First-principles data

Crystal, Space group, System, Method, Remark, Result
β-gallium sesquioxide, "C2/m, monoclinic", "N_O–Hf_Ga center, most stable geometry for each charge state", hybrid DFT (HSE06), the pair may not be bound; the supercell may bias an open shell's anisotropy; not checked against measurements, "ΔE^f (q = +1, E_F = E_v, hydrostatic, ΔV/V_0 = -1.5%) 174 meV; ΔE^f (q = +1, E_F = E_v, hydrostatic, ΔV/V_0 = +1.5%) -172 meV; change in defect formation energy at -2% biaxial strain in the (001) plane for charge state +1, with the Fermi level at the VBM 414 meV; change in defect formation energy at +2% biaxial strain in the (001) plane for charge state +1, with the Fermi level at the VBM -316 meV; formation energy relative to the unstrained crystal at -1% strain under [100] uniaxial stress, charge +1, Fermi energy at the valence band edge 54 meV; formation energy relative to the unstrained crystal at +1% strain under [100] uniaxial stress, charge +1, Fermi energy at the valence band edge -52 meV"
Si(100) 2×1 with both atoms of every dimer bearing one Cl, -, "etch step (*Ge)2(*SiCl)SiCl + Cl(g) → (*Ge)(*SiCl)SiCl2 + *Ge• (Cl• breaking the Si-Ge back bond, from the Si side; Ge in place of two of the site's Si neighbours), 1.18 nm² supercell", r2SCAN+rVV10, not checked against measurements; its electronic state is in doubt; without the halogen atom's spin-orbit coupling, E(product) − E(separated reactants) -1.59 eV
amorphous-phase In2O3, -, "O atom (bonded to 4 In; 2.60 Å from the defect) at an O vacancy with one H 3.8 Å away (charge -1; as H on metal; the missing O was bonded to 3 In; the metals nearest to the vacant site are In at 1.8 Å, In at 1.9 Å, In at 2.2 Å, In at 3.5 Å and In at 3.5 Å)", HSE06 on r2SCAN geometries, "such values missed their lab check; a learned potential made the glass; it may ionize in a larger cell; metals trap two of the electrons, and in HSE06 such forms are almost never as stable as charge +1", ¹⁷O quadrupole coupling constant (C_Q) -3.77 MHz
Sc grain-boundary diffusion in the (10-12)[1-210] symmetric tilt GB of HCP Ru, -, -, DFT (r2SCAN), this method missed its lab check, "Arrhenius activation energy for diffusion along [1-210], including any point-defect formation term 3.64 eV; Arrhenius activation energy for diffusion along [10-1-1], including any point-defect formation term 4.46 eV; change in diffusion activation energy from bulk to boundary (direction of lowest activation energy) -1.17 eV; Q_gb − Q_v + E_seg (minimum over directions, E_seg < 0 for segregation) -2.02 eV"
formation of 2 H* from surface-bound H2 on the (111) facet of Ir with CO already adsorbed at an areal density of 7.8 nm⁻², -, supercell area of 1.03 nm², harmonic transition-state theory on optB88-vdW//rev-vdW-DF2, the same calculation in rev-vdW-DF2 missed its lab check on clean surfaces' barriers; DFT didn't follow the whole path, "log10(k_f/s⁻¹) at 200 °C 8.9; log10(k_f/s⁻¹) at 300 °C 9.3; log10(k_f/s⁻¹) at 400 °C 9.5; log₁₀(k_−1/s⁻¹), reverse step, per site with θ = 1 for each reacting adsorbate, T = 300 °C 7.1; log10 of the reactive uptake coefficient at 300 °C, excluding site blocking by the layer -2.5"
gaseous Se(SH), -, name: (sulfanyl)selenium, binary-encounter-Bethe (BEB) theory on G0W0 levels//ωB97X-D3(BJ), not checked against measurements, "k_iz (Maxwellian, T_e = 2 eV) 4.7e-16 m³/s; k_iz (Maxwellian, T_e = 3 eV) 3.2e-15 m³/s; k_iz (Maxwellian, T_e = 5 eV) 1.8e-14 m³/s; k_iz (Maxwellian, T_e = 10 eV) 7.7e-14 m³/s"
surface reaction Al(CH3CH(CH2)CH3)Cl2(ads) → AlCl2(ads) + CH3CH(CH2)CH3(ads) on the Al termination of NiAl(100), -, -, r2SCAN+rVV10//rev-vdW-DF2, "the same calculation in rev-vdW-DF2 missed its lab check; the barrier may be far too high, as the top wasn't joined to the reactant; no saddle, as the path falls straight to the products", "maximum energy along the proposed reaction path, relative to the adsorbed reactant 0.64 eV; peak energy of the proposed reaction pathway with respect to the gaseous reactant -2.24 eV"
HfO2/SiO2 on Si0.5Ge0.5(001) strained to Si, -, "interstitial H (charge -1; 7.2 Å into the Si0.5Ge0.5 from the Si0.5Ge0.5/SiO2 interface at the channel's upper face; nearest its centre are H at 0.0 Å, Si at 1.6 Å and Si at 2.3 Å) in a stack", PBEsol on HSE06 geometries, atoms' shifts narrowly missed their lab check; one small model of the interface; the alloy is an ordered stand-in, initial-state Si 2p XPS shift produced by the defect at a single atomic site 1.6 Å from its center -0.40 eV; initial-state Si 2p XPS shift produced by the defect at a single atomic site 2.3 Å from its center -0.24 eV; initial-state Si 2p XPS shift produced by the defect at a single atomic site 2.5 Å from its center -0.25 eV; initial-state Ge 2p XPS shift produced by the defect at a single atomic site 2.6 Å from its center -0.26 eV; initial-state Si 2p XPS shift produced by the defect at a single atomic site 2.7 Å from its center -0.46 eV; defect-induced Ge 2p BE shift without final-state effects (mean of 2 atoms 2.7 Å from the defect center) -0.34 eV
(110)Si/SiO2 structure, -, "Si atom (bonded to 1 F at 1.60 Å and 3 Si at 2.34 to 2.36 Å; bonded to the added F; 0.8 Å into the Si from the interface) at a Si dangling bond (backed by three Si, a centre of the Pb family) with added F (charge 0; 0.1 Å into the Si from the interface) in a stack", PBEsol ΔSCF on HSE06 geometries, atoms' shifts narrowly missed their lab check; one small model of the interface; the frozen core made Si's shifts 12% too large in test molecules, Si 2p CLS vs. the same atom with the defect absent 0.93 eV; Si 2p initial-state shift referenced to the same atom without the defect 0.83 eV; core-hole screening contribution to the Si 2p shift with respect to the same atom in the absence of the defect 0.10 eV
"Rh(PF3)(ads) on (Al,Rh)-terminated RhAl(110) with P preadsorbed at 7.9 nm⁻²", -, supercell area of 1.01 nm², r2SCAN+rVV10//rev-vdW-DF2, the same calculation in rev-vdW-DF2 missed its lab check on clean surfaces; the surface itself rearranges; the layer rearranges into a lower form than its reference; the search may have missed a lower arrangement of the layer, "formation energy ΔE_f with respect to solid rhodium and gaseous HF, PH3 and H2 -2.80 eV; shift in adsorption energy vs. the clean surface (positive if weaker) -0.34 eV"
hexagonal lanthanum sesquioxide, -, "Si_La–N_O center, charge +3, spin 1/2, on the O site with 4 La at a mean 2.39 Å, about C1 symmetry, nucleus: La with 7 O at 2.33 to 2.80 Å and 1 N at 3.01 Å, 3.01 Å from the atom with the most spin", hybrid DFT (HSE06), the isotropic part lacks core polarization, ¹³⁹La Fermi contact hyperfine coupling -17.3 MHz; anisotropic HF constant b of ¹³⁹La (defined by A∥ = a + 2b) -2.66 MHz
wurtzite AlN co-doped with In (8.33% of cation sites) and Y (8.33% of cation sites), -, "0 GPa, one Al40In4Y4N48 quasirandom supercell, lowest of the unconstrained ferroelectric switching paths found, 48 formula units", r2SCAN+rVV10, -, V_TS per cation 22.89 Å³; c/a (TS) 1.597; theoretical band gap (at the transition state) 3.10 eV
C2H6 adsorbed on Al-terminated D023-ZrAl3(110), -, -, detailed balance with unit sticking on r2SCAN+rVV10//rev-vdW-DF2, the same calculation in rev-vdW-DF2 missed its lab check on binding energies, base-10 logarithm of the desorption rate constant in s⁻¹ at 200 °C 11.8; base-10 logarithm of the desorption rate constant in s⁻¹ at 300 °C 12.0; base-10 logarithm of the desorption rate constant in s⁻¹ at 400 °C 12.1
Ga-Zn-O in the amorphous phase (Ga:Zn at. ratio 5:1), -, "O atom (neighbours Ga at 1.79 Å (which has 4 O), Ga at 1.81 Å (4 O)), sample 3, generated by quenching, no defect introduced, smeared by 1 eV, energy axis anchored to the peak position measured for ZnO", r2SCAN with a full core hole, not checked against measurements; a learned potential made the glass, O K-edge absorption intensity at the top of peak 1 of 3 (as a cross section) 1.18 Mb; O K-edge absorption cross section at the 2nd of 3 peaks 0.67 Mb; O K-edge XANES intensity at the top of peak 3 of 3 (as a cross section) 0.40 Mb
W self-diffusion along the coincidence interface of W(110) with Al-terminated α-Al2O3(0001), -, "11:4 heterointerface supercell, azimuthal angle 7.1°, misfit strain of 3% and -3.4% accommodated in Al2O3", DFT (r2SCAN), "this method missed its lab check; an idealized interface; metastable, as the host can rebuild around the defect; the cell's two interfaces act on each other across the thin layer", E_m^SIA along [-111] for W 2.33 eV; E_m^SIA along [1-12] for W 2.33 eV
N2* → 2 N* on Si/Ti-terminated Ti5Si3(0001), -, -, rev-vdW-DF2, not checked against measurements; the program warned about an electronic state; an adsorbed atom has sunk below the surface, ΔE of reaction with adsorbates at infinite separation -6.20 eV
vitreous As2Se3, -, one N2 molecule, rev-vdW-DF2 on r2SCAN+rVV10 geometries, not checked against measurements; a learned potential made the glass, "E_sol (most stable site, vs. free gas, < 0 if bound, median of 5 cells) -0.10 eV"
In-Zn-O in the amorphous phase (In:Zn at. ratio 1:2), -, "O atom (bonded to 4 Zn; 3.44 Å from the defect) at an O vacancy holding one H (charge -1; as H on metal; the missing O was bonded to 3 Zn; nearest metals Zn at 1.7 Å, Zn at 1.7 Å, Zn at 2.8 Å, Zn at 3.1 Å and In at 3.1 Å)", LAK on r2SCAN geometries, "such values missed their lab check; a learned potential made the glass; it may ionize in a larger cell; metals trap two of the electrons, and in HSE06 such forms are almost never as stable as charge +1; includes a lasting rearrangement of the glass", ¹⁷O quadrupole coupling constant (C_Q) 1.88 MHz
CH2CHNCH2* → CH2NCHCH* + H* on the Al-terminated Ni2Al3(10-11) surface, -, -, harmonic transition-state theory on rev-vdW-DF2, this method missed its lab check on barriers, "log10(k_f/s⁻¹) at 200 °C 1.1; log10(k_f/s⁻¹) at 300 °C 3.2; log10(k_f/s⁻¹) at 400 °C 4.7; log₁₀(k_−1/s⁻¹), reverse step, per site with θ = 1 for each reacting adsorbate, T = 300 °C 4.2; log10 of the reaction probability per incident gas molecule at 300 °C 0.0"
"Si2Cl6* → 2 SiCl3* on Ni-precovered, Si-terminated NiSi2(111) (15.6 Ni nm⁻²)", -, supercell area of 1.15 nm², rev-vdW-DF2, "this method missed its lab check on clean surfaces' barriers; only an estimate, as no saddle converged; further bonds break past the saddle", activation barrier relative to the adsorbed reactant 0.22 eV; reverse E_a relative to isolated adsorbed products 2.69 eV; E_TS − E(gas-phase reactant) -0.81 eV
atomic H adsorbed on Al-terminated θ-CuAl2(001) precovered with 13.7 H per nm², -, supercell area of 1.83 nm², rev-vdW-DF2, the surface itself rearranges; may include a further rebuilding of the surface, net QTAIM charge on the adsorbate -0.47 e; change in surface work function after adsorption -0.07 eV; largest harmonic frequency of the adsorbed species 1509 cm-1
P diffusion along the coincidence interface of Rh(111) with Ti-terminated TiN(111), -, "matched at 16:13 surface cells, rotated by 13.9°, TiN strained by -0.4% and -0.4%", DFT (r2SCAN), this method missed its lab check; an idealized interface, E(substitutional P) − E(most stable P state there) 0.00 eV; P interstitial(cy) energy relative to the P ground-state configuration there 1.14 eV
O vacancy with added H and OH near the interface of Si4O5N2 on Si(001), -, "d_int = 0.3 Å (in a-Si4O5N2, from interface #1)", hybrid DFT (HSE06), one site in one model; its depth differs with its charge, total spin magnetisation in charge state 0 0.00 μB
elementary step N2O* → NO* + N* on Rh(111) precovered with 1.9 cyclopentadienyl groups per nm², -, supercell area of 1.57 nm², RPBE//rev-vdW-DF2, -, reverse E_a relative to isolated adsorbed products 1.91 eV; E_TS − E(gas-phase reactant) 0.41 eV
clean Ni(111) single-crystal surface, -, "ordered monolayer of the thiol C11H22S (R-SH → RS* + ½ H2, R = undec-10-enyl), 1-molecule cell, 3.85 molecules/nm²", optB88-vdW on rev-vdW-DF2 geometries, not checked against measurements; noisy by about 0.05 eV, φ (uncoated substrate) 5.39 eV
quartz-type germanium(IV) oxide, -, Cd_Ge center, hybrid DFT (HSE06), the carriers may be the host's own; a charge may not be stable, q_max (stable charge states) 4 e
monoclinic hafnium(IV) oxide, -, "vanadium replacing Hf, charge +2, spin 1/2, about C1 symmetry, nucleus: O with 3 Hf at 2.05 to 2.14 Å, 2.55 Å from the atom with the most spin", r2SCAN on HSE06 geometries, "a lower, rearranged state exists", ¹⁷O quadrupolar coupling constant C_Q -1.58 MHz; N↑ − N↓ in the atom's Voronoi cell 0.139 electrons
sinoite (disilicon dinitride oxide), -, "F_O–B_Si center, charge -1, spin 1/2, about C1 symmetry, nucleus: N with 3 Si at 1.69 to 1.79 Å, 1.79 Å from the atom with the most spin", hybrid DFT (HSE06), this charge is never the stable one, ¹⁴N principal hyperfine coupling constant (smallest in magnitude) 8.86 MHz; intermediate-magnitude principal value of the ¹⁴N hyperfine tensor 8.96 MHz; principal ¹⁴N hyperfine coupling constant of largest magnitude 12.7 MHz; core-polarization contribution to the ¹⁴N isotropic hyperfine coupling constant -0.91 MHz
4H-polytype SiC(11-20) otherwise covered by H, -, "reaction H(g) + CH3* → CH4(g) (abstraction by a radical) at a surface Si atom, H on an adjacent C, 1.07 nm² surface cell", r2SCAN+rVV10, not checked against measurements, "E_ads of the unreacted molecule (negative = bound) -0.03 eV; energy of the adsorbed products relative to the separated reactants, before desorption -1.20 eV; energy of desorption of the gaseous product 0.13 eV"
wurtzite aluminium nitride, -, "Ir_Al center, charge +1, spin 1/2, about C1 symmetry, nucleus: N with 3 Al at 1.87 to 1.92 Å and 1 Ir at 1.99 Å, 1.99 Å from the atom with the most spin", hybrid DFT (HSE06), -, ¹⁴N principal hyperfine coupling constant (smallest in magnitude) 2.60 MHz; intermediate-magnitude principal value of the ¹⁴N hyperfine tensor 4.96 MHz; principal ¹⁴N hyperfine coupling constant of largest magnitude 23.0 MHz; core-polarization contribution to the ¹⁴N isotropic hyperfine coupling constant -5.04 MHz
cubic ordered ZnSe0.25S0.75, "P-43m, #215", "potassium-for-zinc substitution, chemically ordered alloy", DFT (r2SCAN), -, "K–S nearest-neighbour bond length for charge 0 2.80 Å; distance of the K atom from the lattice site, charge 0 0.33 Å"
"ZrO2(-111) (monoclinic, clean surface)", -, "F atom (in F3S; bonded to S, and to Zr of the surface; F-S 1.81 Å, F-surface Zr 2.29 Å) of reacted SF4 (split into F3S (on O and Zr) and F (on Zr)), coverage 0.75 × 10¹⁴ cm⁻²", r2SCAN ΔSCF on r2SCAN+rVV10 geometries, not checked against measurements; other products may be lower, "F 1s core-level shift vs. the mean of the 4 F atoms bonded to S in gas-phase SF4 -3.04 eV; initial-state effect on the fluorine 1s binding-energy shift with respect to F bound to S in gas-phase SF4, an average over 4 such atoms -0.81 eV; fluorine 1s shift, final-state (screening) part, relative to F bonded to S in gaseous SF4, averaged over 4 such atoms -2.23 eV"